compound	space group	case	experiment	method	remark	electron effective mass [electron masses]
SrSiF6	R-3	on the lattice of SrGeF6	-	r2SCAN meta-GGA	doubtful: it relaxed to a cell whose proportions differ from the given one's by over 8%	0.57
monoclinic ordered Cs0.5Rb0.5Cu2Cl2I	Pm	-	-	SG4	-	0.38
rhombohedral K2CdSnI6	R3	-2% equibiaxial strain in (0001)	-	HSE06 hybrid DFT	-	0.34
cubic Ca2ZrPdO6	Fm-3m	-	-	r2SCAN meta-GGA	doubtful	0.39
baddeleyite-type scandium oxyfluoride	-	+1% equibiaxial strain in (001)	-	DFT (PBEsol)	-	2.47
trigonal ordered In0.5Al0.5P0.5As0.5	P3m1	-	-	DFT-LDA	-	0.09
cubic Cs2SiH6	Fm-3m	-	-	DFT-LDA	-	0.41
CsAs4N3O6	P6/mmm	+1.8% shear strain between [1-100] and [11-20]	-	HSE06 hybrid DFT	-	0.43
orthorhombic In4BP3As2	Imm2	-	-	revTPSS	doubtful: the gap is so narrow that the bands may be inverted	0.25
triclinic C26H26S2	P-1	-	-	optB88-vdW	doubtful	3.41
GeH8	I-4m2	at 1 GPa	-	DFT-LDA	-	0.69
tetragonal NaAlSe2	I-42d	uniaxial strain ε = -0.8% along [110]	-	SCAN+rVV10	-	0.24
triclinic ZnIn2S2TeSe	P1	-	-	WC	-	0.13
Cs2K2HgSb2	R-3m	-	-	HSE06 hybrid DFT	-	0.28
triclinic C8H6O4S2W	P-1	-	-	SOGGA	-	3.23
hexagonal tungsten trioxide	P6/mmm	sheared by +3.38% between the [1-100] and [0001] axes	unstrained WO3 (P21/c): electron mass = 0.9 m_e (298 K, approximate value)	AM05	-	0.23
Al6BAs7	R3m	+1.5% biaxial strain in the (0001) plane	-	DFT (PBEsol)	doubtful: the gap is so narrow that the bands may be inverted	0.08
rhombohedral RbCl (rubidium chloride)	R3m	-	RbCl (Fm-3m): electron mass = 1.038 m_e (polaron mass, low temperature, cyclotron resonance)	HSE06 hybrid DFT	-	0.44
orthorhombic ordered In0.25Sc0.75N	Imm2	at the lattice parameters of GaSc3N4	-	GAM	-	0.66
hexagonal CsBrCl2 (cesium dichlorobromide)	P63/mmc	(0001) plane strained biaxially by +3%, remaining dimensions unchanged	-	TASK	-	3.21
orthorhombic C6H11AuCl2S3	P212121	uniaxial strain ε = +2% along [001]	-	r2SCAN+D3(BJ)	-	2.44
tetragonal Cs2ScI5	P4/mmm	uniaxial strain ε = +1.5% along [001]	-	DFT-LDA	doubtful	3.00
monoclinic Hf2PtS2Se4	Cm	uniaxial strain ε = +2% along [001]	-	r2SCAN+D3(BJ)	-	1.68
orthorhombic AlBN2	Pmm2	at a pressure of 6 GPa	-	rev-vdW-DF2	-	0.60
trigonal NiPt3O8	P-3m1	+2.25% equibiaxial strain in (0001)	-	TASK	doubtful	3.51
tetragonal ordered Sn0.625Ge0.375O	P4mm	(001) plane strained biaxially by +2.4%, remaining dimensions unchanged	-	rev-vdW-DF2	-	0.30
hexagonal RbY2TlSe4	P-6m2	-1% equibiaxial strain in (11-20)	-	HSE06 hybrid DFT	doubtful	0.68
Al2SeS	R3m	-	-	PBEsol+D3	-	0.44
triclinic C5H6N2O5	P-1	-2.4% equibiaxial strain in (001)	-	r2SCAN+rVV10	-	3.65
monoclinic ordered In0.8Al0.2P0.4Sb0.6	C2	sheared by +5.4% between the [001] and [010] axes	-	HSE06 hybrid DFT	-	0.06
monoclinic SiH3F (fluorosilane)	P21/c	-	-	DFT-LDA	-	0.85
Pb7Se3Te4	R-3m	+0.8% uniaxial strain along [0001]	-	r2SCAN meta-GGA	-	0.15